{"compound": "spinel CdGa2O4", "space_group": "Fd-3m", "experiment": "formation enthalpy -324.1 kcal/mol, or -2.008 eV/atom (298 K)", "method": "DFT-PBEsol", "heat of formation [eV atom⁻¹]": -1.74}
{"compound": "LiBiSeTe", "space_group": "Pmn21", "method": "DFT-PBEsol", "heat of formation [eV atom⁻¹]": -0.54}
{"compound": "indium aluminum gallium arsenide In4AlGaAs6", "space_group": "Cm, monoclinic", "method": "DFT-PBE", "remark": "doubtful: it includes the strain energy of another functional's geometry", "heat of formation [eV atom⁻¹]": -0.30}
{"compound": "ordered CrBr0.5Cl2.5", "system": "2D form", "method": "SevenNet-l3i5 (machine-learned potential)", "heat of formation [eV atom⁻¹]": -1.14}
{"compound": "Al3Ga2AsSb4", "space_group": "Imm2, orthorhombic", "method": "DFT-PBE", "heat of formation [eV atom⁻¹]": -0.19}
{"compound": "Cs2AgInCl6 double perovskite", "space_group": "Fm-3m", "method": "DFT (r2SCAN)", "remark": "doubtful: it includes the strain energy of another functional's geometry", "heat of formation [eV atom⁻¹]": -1.68}
{"compound": "Sr4H4BrCl3", "space_group": "I4mm, tetragonal", "method": "PET-OMat-S (machine-learned potential)", "heat of formation [eV atom⁻¹]": -1.61}
{"compound": "Sn5Ge3Si2", "space_group": "R3m", "method": "DFT-PBEsol", "heat of formation [eV atom⁻¹]": 0.11}
{"compound": "lanthanum zinc oxide LaZn3O4", "space_group": "P-43m, cubic", "method": "MACE-MPA-0 (machine-learned potential)", "heat of formation [eV atom⁻¹]": -1.87}
{"compound": "rubidium copper telluride RbCuTe", "space_group": "P4/nmm, tetragonal", "method": "DFT-PBEsol", "remark": "doubtful: it includes the strain energy of another functional's geometry", "heat of formation [eV atom⁻¹]": -0.46}
{"compound": "intermetallic Al12AgAu3", "space_group": "Im-3m, cubic", "method": "MACE-MPA-0 (machine-learned potential)", "heat of formation [eV atom⁻¹]": -0.09}
{"compound": "iron platinum silicide FePtSi4", "space_group": "R-3m, rhombohedral", "method": "DFT-PBEsol", "heat of formation [eV atom⁻¹]": -0.50}
{"compound": "NbLaPb2S5O", "space_group": "Pmm2, orthorhombic", "method": "DFT-PBE", "remark": "doubtful: it includes the strain energy of another functional's geometry", "heat of formation [eV atom⁻¹]": -1.21}
{"compound": "2H-WTe2", "experiment": "WTe2 (Pmn21): formation enthalpy -38 kJ/mol (single crystal, 298.15 K, fluorine combustion calorimetry)", "method": "vdW-DF-cx", "heat of formation [eV atom⁻¹]": -0.06}
{"compound": "WVS4", "space_group": "C2/m", "system": "sheet, 1 layer", "method": "MACE-MPA-0 (machine-learned potential)", "remark": "doubtful: it includes the strain energy of another functional's geometry", "heat of formation [eV atom⁻¹]": -0.85}
{"compound": "intermetallic LuZrPtAu3", "space_group": "Cm, monoclinic", "method": "DFT (r2SCAN)", "remark": "doubtful: it includes the strain energy of another functional's geometry", "heat of formation [eV atom⁻¹]": -0.92}
{"compound": "BiSbSeTe2", "space_group": "C2/m, monoclinic", "system": "2D form, layer count 1", "method": "PBE+D3(BJ)", "heat of formation [eV atom⁻¹]": -0.16}
{"compound": "niobium molybdenum sulfide Nb3MoS8", "space_group": "Cm, monoclinic", "system": "2D form, layer count 1", "method": "PBE+D3(BJ)", "heat of formation [eV atom⁻¹]": -1.04}
{"compound": "InAlBPAs2", "space_group": "C222_1, orthorhombic", "method": "PBE+D3", "remark": "doubtful: it includes the strain energy of another functional's geometry", "heat of formation [eV atom⁻¹]": -0.08}
{"compound": "BiSbTe3", "space_group": "P2/m", "method": "optB88-vdW", "remark": "doubtful: it includes the strain energy of another functional's geometry", "heat of formation [eV atom⁻¹]": -0.16}
{"compound": "α-cristobalite SiO2", "space_group": "P4_32_12, tetragonal", "experiment": "formation enthalpy -909 kJ/mol (α-cristobalite, 298 K)", "method": "DFT-PBEsol", "remark": "doubtful: it includes the strain energy of another functional's geometry", "heat of formation [eV atom⁻¹]": -2.76}
{"compound": "SnGeSb2SeTe4", "space_group": "Cm, monoclinic", "method": "DFT (r2SCAN)", "heat of formation [eV atom⁻¹]": -0.11}
{"compound": "CSi3", "space_group": "P3m1", "method": "DFT (LDA)", "remark": "doubtful: it includes the strain energy of another functional's geometry", "heat of formation [eV atom⁻¹]": 0.32}
{"compound": "Pd2IrNiSi8", "space_group": "P2/m", "method": "LAK", "remark": "doubtful: it includes the strain energy of another functional's geometry", "heat of formation [eV atom⁻¹]": -0.14}
{"compound": "Ni2PI", "space_group": "Pmn2_1, orthorhombic", "method": "r2SCAN+rVV10", "remark": "doubtful: it includes the strain energy of another functional's geometry", "heat of formation [eV atom⁻¹]": -0.21}
{"compound": "BiSbSTe2", "space_group": "R3m, rhombohedral", "system": "2D form, layer count 1", "method": "MACE-MPA-0+D3(BJ) (machine-learned potential)", "heat of formation [eV atom⁻¹]": -0.16}
{"compound": "ordered Sb2Te1.5Se1.5", "space_group": "Cm, monoclinic", "method": "MACE-MPA-0 (machine-learned potential)", "heat of formation [eV atom⁻¹]": -0.21}
{"compound": "ordered KCl0.5Br0.5", "space_group": "R-3m, rhombohedral", "method": "PBE+D3(BJ)", "remark": "doubtful: it includes the strain energy of another functional's geometry", "heat of formation [eV atom⁻¹]": -2.05}
{"compound": "ordered Sn0.5Si0.4Ge0.1", "space_group": "R3m, rhombohedral", "method": "PET-OMat-S (machine-learned potential)", "heat of formation [eV atom⁻¹]": 0.20}
{"compound": "SnSi5Ge5C", "space_group": "Pm", "method": "DFT (r2SCAN)", "heat of formation [eV atom⁻¹]": 0.21}
{"compound": "Rb2O6IBr", "space_group": "R3m, rhombohedral", "method": "PBEsol+D3(BJ)", "heat of formation [eV atom⁻¹]": -1.06}
{"compound": "Bi2Sb2SeSTe4", "space_group": "Cm, monoclinic", "system": "2D form, layer count 1", "method": "optB88-vdW", "remark": "doubtful: it includes the strain energy of another functional's geometry", "heat of formation [eV atom⁻¹]": -0.13}